{"compound": "amorphous In-Zn mixed oxide with a molar In-to-Zn ratio of 2:1", "system": "Zn atom (neighbours O at 1.90, 1.92 and 2.00 Å; H at 1.76 Å; nearest metal Zn at 3.13 Å; 1.76 Å from the defect) at an O vacancy holding one H (charge +1; as H on metal; the missing O was bonded to 3 In and 1 Zn; nearest metals Zn at 2.2 Å, In at 2.2 Å, In at 2.3 Å, In at 2.3 Å and Zn at 3.4 Å)", "method": "HSE06 ΔSCF on r2SCAN geometries", "remark": "not checked against measurements; a learned potential made the glass; without the cell's charged background, about 0.2 eV higher per unit of positive charge", "Zn 2p core-level binding energy shift relative to the Zn average in the defect-free film [eV]": 0.20}
{"compound": "amorphous In3GaZn2O8 with an amorphous Al2O3 overlayer", "system": "Zn atom (bonded to 4 O at 1.90 to 2.11 Å; 7.1 Å into the amorphous In3GaZn2O8 from the interface) in a stack", "method": "HSE06 ΔSCF", "remark": "atoms' shifts narrowly missed their lab check; one small model of the interface", "Zn 2p core-level shift with respect to the mean binding energy in the a-In3GaZn2O8 interior [eV]": 0.33}
{"compound": "amorphous Ga-Zn oxide (Ga:Zn = 1:2)", "system": "Zn atom (neighbours O at 1.91, 1.99, 1.99 and 2.03 Å; nearest metal Zn at 2.78 Å; 2.46 Å from the defect) at interstitial H (charge +1; as a hydroxyl; nearest metals Zn at 2.5 Å, Zn at 2.5 Å, Zn at 2.5 Å, Zn at 2.9 Å and Ga at 2.9 Å)", "method": "HSE06 ΔSCF on r2SCAN geometries", "remark": "not checked against measurements; a learned potential made the glass; without the cell's charged background, about 0.2 eV higher per unit of positive charge", "Zn 2p core-level binding energy shift relative to the Zn average in the defect-free film [eV]": 0.81}
{"compound": "amorphous Ga-Zn mixed oxide with a molar Ga-to-Zn ratio of 1:5", "system": "Zn atom (with a share of the trapped electrons; neighbours O at 1.95, 2.08 and 2.09 Å; nearest metal Zn at 2.49 Å; 1.3 Å from the defect) at an O vacancy (charge 0; the missing O was bonded to 1 Ga and 3 Zn; nearest metals Zn at 1.3 Å, Zn at 1.6 Å, Zn at 1.8 Å, Ga at 2.3 Å and Zn at 3.3 Å)", "method": "HSE06 ΔSCF on r2SCAN geometries", "remark": "not checked against measurements; a learned potential made the glass", "Zn 2p core-level binding energy shift relative to the Zn average in the defect-free film [eV]": 0.27}
{"compound": "In-Ga-Zn oxide (amorphous, 2:1:1 metal atomic ratio)", "system": "Zn atom (neighbours O at 1.95, 2.00 and 2.01 Å; H at 1.65 Å; nearest metal Zn at 3.02 Å; 1.65 Å from the defect) at an O vacancy holding one H (charge -1; as H on metal; the missing O was bonded to 1 In, 1 Ga and 2 Zn; nearest metals In at 1.8 Å, Zn at 2.0 Å, Zn at 2.3 Å, Ga at 2.7 Å and Ga at 3.5 Å)", "method": "r2SCAN ΔSCF", "remark": "not checked against measurements; a learned potential made the glass; it may ionize in a larger cell; metals trap two of the electrons, and in HSE06 such forms are almost never as stable as charge +1; without the cell's charged background, about 0.2 eV higher per unit of positive charge", "Zn 2p core-level binding energy shift relative to the Zn average in the defect-free film [eV]": 0.27}
{"compound": "InGaZnO4 (amorphous, quench rate = 3 K/ps)", "system": "Zn atom (neighbours O at 1.90, 1.90, 2.04 and 2.13 Å; nearest metal Ga at 2.91 Å), pristine, quenched model 5", "method": "r2SCAN ΔSCF", "remark": "not checked against measurements; a learned potential made the glass", "Zn 2p core-level binding energy shift relative to the Zn average in the defect-free film [eV]": 0.08}
{"compound": "In-Ga-Zn oxide (amorphous, 1:1:2 metal atomic ratio)", "system": "Zn atom (neighbours O at 1.95, 2.00 and 2.03 Å; H at 1.69 Å; nearest metal In at 2.85 Å; 1.69 Å from the defect) at interstitial H (charge -1; as H on metal; nearest metals Zn at 1.7 Å, In at 1.9 Å, Ga at 2.9 Å, Zn at 3.4 Å and Zn at 3.5 Å)", "method": "LAK ΔSCF on r2SCAN geometries", "remark": "not checked against measurements; a learned potential made the glass; usually not the lowest form at this charge; without the cell's charged background, about 0.2 eV higher per unit of positive charge", "Zn 2p core-level binding energy shift relative to the Zn average in the defect-free film [eV]": 0.36}
{"compound": "B4 ZnO", "system": "Y-on-Zn substitution (Y_Zn), charge +1, atom: Zn with 4 O at 1.94 to 2.01 Å, 3.2 Å from the defect", "method": "HSE06 ΔSCF on r2SCAN geometries", "remark": "such values missed their lab check, which had only other elements", "Zn 2p BE shift vs. pristine crystal [eV]": 0.55}
{"compound": "amorphous In-Zn oxide (In:Zn = 1:1)", "system": "Zn atom (neighbours O at 1.95, 2.00, 2.01 and 2.05 Å; nearest metal In at 3.00 Å), defect-free, quenched sample 2", "method": "HSE06 ΔSCF on r2SCAN geometries", "remark": "not checked against measurements; a learned potential made the glass", "Zn 2p core-level binding energy shift relative to the Zn average in the defect-free film [eV]": 0.33}
{"compound": "In-Ga-Zn oxide (amorphous, 3:1:2 metal atomic ratio)", "system": "Zn atom (neighbours O at 1.95, 1.95, 1.98 and 2.10 Å; nearest metal Ga at 2.98 Å), pristine, quenched model 3", "method": "HSE06 ΔSCF on r2SCAN geometries", "remark": "not checked against measurements; a learned potential made the glass", "Zn 2p core-level binding energy shift relative to the Zn average in the defect-free film [eV]": -0.09}
{"compound": "amorphous In-Ga-Zn oxide (In:Ga:Zn = 1:3:2)", "system": "Zn atom (neighbours O at 1.91, 1.92 and 2.02 Å; H at 1.87 Å; nearest metal Ga at 2.96 Å; 1.87 Å from the defect) at interstitial H (charge -1; as H on metal; nearest metals Zn at 1.9 Å, In at 1.9 Å, Ga at 2.6 Å, In at 2.8 Å and Zn at 2.8 Å)", "method": "r2SCAN ΔSCF", "remark": "not checked against measurements; a learned potential made the glass; usually not the lowest form at this charge; includes a lasting rearrangement of the glass; without the cell's charged background, about 0.2 eV higher per unit of positive charge", "Zn 2p core-level binding energy shift relative to the Zn average in the defect-free film [eV]": 0.08}
{"compound": "In-Ga-Zn oxide (amorphous, 1:1:4 metal atomic ratio)", "system": "Zn atom (with a share of the trapped electrons; neighbours O at 1.97, 2.09 and 2.11 Å; nearest metal Zn at 2.42 Å; 1.53 Å from the defect) at an O vacancy holding one H (charge -1; as H on metal; the missing O was bonded to 4 Zn; nearest metals Zn at 1.5 Å, Zn at 1.7 Å, In at 2.1 Å, Zn at 2.7 Å and Zn at 3.3 Å)", "method": "LAK ΔSCF on r2SCAN geometries", "remark": "not checked against measurements; a learned potential made the glass; it may ionize in a larger cell; metals trap two of the electrons, and in HSE06 such forms are almost never as stable as charge +1; without the cell's charged background, about 0.2 eV higher per unit of positive charge", "Zn 2p core-level binding energy shift relative to the Zn average in the defect-free film [eV]": -0.34}
{"compound": "amorphous In-Zn mixed oxide with a molar In-to-Zn ratio of 1:3", "system": "Zn atom (neighbours O at 2.04, 2.06, 2.06, 2.15 and 2.17 Å; nearest metal Zn at 2.66 Å), pristine, quenched model 3", "method": "LAK ΔSCF on r2SCAN geometries", "remark": "not checked against measurements; a learned potential made the glass", "Zn 2p core-level binding energy shift relative to the Zn average in the defect-free film [eV]": 0.25}
{"compound": "In-Ga-Zn oxide (amorphous, 5:1:3 metal atomic ratio)", "system": "Zn atom (neighbours O at 1.93, 1.96, 1.99 and 2.00 Å; nearest metal Zn at 2.94 Å; 2.61 Å from the defect) at interstitial H (charge +1; as a hydroxyl; nearest metals Zn at 2.6 Å, In at 2.8 Å, Zn at 2.8 Å, In at 2.9 Å and Ga at 3.0 Å)", "method": "HSE06 ΔSCF on r2SCAN geometries", "remark": "not checked against measurements; a learned potential made the glass; includes a lasting rearrangement of the glass; without the cell's charged background, about 0.2 eV higher per unit of positive charge", "Zn 2p core-level binding energy shift relative to the Zn average in the defect-free film [eV]": 0.17}
{"compound": "amorphous In-Zn oxide (In:Zn = 1:2)", "system": "Zn atom (neighbours O at 1.88, 2.00 and 2.01 Å; H at 1.65 Å; nearest metal Zn at 2.70 Å; 1.65 Å from the defect) at interstitial H (charge -1; as H on metal; nearest metals Zn at 1.6 Å, In at 1.9 Å, Zn at 2.7 Å, Zn at 2.8 Å and Zn at 2.8 Å)", "method": "LAK ΔSCF on r2SCAN geometries", "remark": "not checked against measurements; a learned potential made the glass; the structure isn't a minimum in HSE06; usually not the lowest form at this charge; without the cell's charged background, about 0.2 eV higher per unit of positive charge", "Zn 2p core-level binding energy shift relative to the Zn average in the defect-free film [eV]": 0.22}
{"compound": "amorphous In-Ga-Zn oxide (In:Ga:Zn = 2:2:1)", "system": "Zn atom (neighbours O at 1.93, 1.96, 1.99 and 2.08 Å; nearest metal Ga at 2.87 Å; 2.43 Å from the defect) at interstitial H (charge +1; as a hydroxyl; nearest metals Zn at 2.4 Å, In at 2.6 Å, In at 2.7 Å, Zn at 2.8 Å and Ga at 2.9 Å)", "method": "HSE06 ΔSCF on r2SCAN geometries", "remark": "not checked against measurements; a learned potential made the glass; without the cell's charged background, about 0.2 eV higher per unit of positive charge", "Zn 2p core-level binding energy shift relative to the Zn average in the defect-free film [eV]": 0.22}
{"compound": "In-Ga-Zn oxide (amorphous, 3:2:1 metal atomic ratio)", "system": "Zn atom (neighbours O at 1.94, 2.02, 2.02 and 2.03 Å; nearest metal In at 3.08 Å), pristine, quenched model 1", "method": "LAK ΔSCF on r2SCAN geometries", "remark": "not checked against measurements; a learned potential made the glass", "Zn 2p core-level binding energy shift relative to the Zn average in the defect-free film [eV]": 0.04}
{"compound": "amorphous HfO2 on amorphous InGaZn4O7", "system": "Zn atom (bonded to 4 O at 1.97 to 2.07 Å; 6.1 Å into the amorphous InGaZn4O7 from the interface) in a stack", "method": "r2SCAN ΔSCF on HSE06 geometries", "remark": "atoms' shifts narrowly missed their lab check; one small model of the interface", "Zn 2p core-level shift with respect to the mean binding energy in the a-InGaZn4O7 interior [eV]": 0.31}
{"compound": "amorphous In-Ga-Zn oxide (In:Ga:Zn = 5:1:6)", "system": "Zn atom (neighbours O at 1.97, 2.00, 2.09 and 2.19 Å; H at 1.82 Å; nearest metal In at 3.02 Å; 1.82 Å from the defect) at an O vacancy holding two H (charge 0; as two H on metals; the missing O was bonded to 1 In and 3 Zn; nearest metals Zn at 1.9 Å, Zn at 1.9 Å, In at 2.1 Å, Zn at 2.2 Å and In at 3.6 Å)", "method": "HSE06 ΔSCF on r2SCAN geometries", "remark": "not checked against measurements; a learned potential made the glass", "Zn 2p core-level binding energy shift relative to the Zn average in the defect-free film [eV]": -0.16}
{"compound": "In-Ga-Zn oxide (amorphous, 2:1:3 metal atomic ratio)", "system": "Zn atom (neighbours O at 1.93, 2.09 and 2.12 Å; H at 1.62 Å; nearest metal Zn at 2.94 Å; 1.62 Å from the defect) at an O vacancy holding two H (charge 0; as two H on metals; the missing O was bonded to 1 In, 1 Ga and 2 Zn; nearest metals Ga at 1.9 Å, Zn at 2.1 Å, Zn at 2.1 Å, In at 2.4 Å and Zn at 3.3 Å)", "method": "LAK ΔSCF on r2SCAN geometries", "remark": "not checked against measurements; a learned potential made the glass", "Zn 2p core-level binding energy shift relative to the Zn average in the defect-free film [eV]": 0.69}
{"compound": "amorphous In-Zn mixed oxide with a molar In-to-Zn ratio of 1:5", "system": "Zn atom (neighbours O at 1.93, 1.94, 1.95 and 2.09 Å; nearest metal Zn at 2.68 Å; 3.91 Å from the defect) at interstitial H (charge +1; as a hydroxyl; nearest metals Zn at 2.4 Å, Zn at 2.5 Å, Zn at 2.6 Å, Zn at 2.6 Å and Zn at 2.7 Å)", "method": "LAK ΔSCF on r2SCAN geometries", "remark": "not checked against measurements; a learned potential made the glass; includes a lasting rearrangement of the glass; without the cell's charged background, about 0.2 eV higher per unit of positive charge", "Zn 2p core-level binding energy shift relative to the Zn average in the defect-free film [eV]": -0.10}
{"compound": "amorphous In-Ga-Zn oxide (In:Ga:Zn = 2:1:2)", "system": "Zn atom (neighbours O at 1.94, 2.04, 2.07, 2.11 and 2.24 Å; nearest metal Zn at 2.78 Å), defect-free, quenched sample 3", "method": "HSE06 ΔSCF on r2SCAN geometries", "remark": "not checked against measurements; a learned potential made the glass", "Zn 2p core-level binding energy shift relative to the Zn average in the defect-free film [eV]": -0.10}
{"compound": "alpha-Al2O3", "space_group": "R-3c", "system": "Zn on Al's site next to a vacancy of O, charge +1, atom: Zn with 5 O at 1.91 to 2.10 Å, part of the defect", "method": "PBEsol ΔSCF on r2SCAN geometries", "remark": "such values missed their lab check, which had only other elements", "Zn 2p core-level binding energy shift relative to substitutional Zn on the Al site in charge state -1 [eV]": 1.46}
{"compound": "amorphous Ga-Zn mixed oxide with a molar Ga-to-Zn ratio of 2:1", "system": "Zn atom (neighbours O at 1.87, 1.91, 2.08 and 2.10 Å; nearest metal Ga at 2.68 Å; 2.24 Å from the defect) at interstitial H (charge +1; as a hydroxyl; nearest metals Zn at 2.2 Å, Zn at 2.4 Å, Zn at 2.5 Å, Ga at 2.7 Å and Zn at 2.9 Å)", "method": "r2SCAN ΔSCF", "remark": "not checked against measurements; a learned potential made the glass; without the cell's charged background, about 0.2 eV higher per unit of positive charge", "Zn 2p core-level binding energy shift relative to the Zn average in the defect-free film [eV]": 0.54}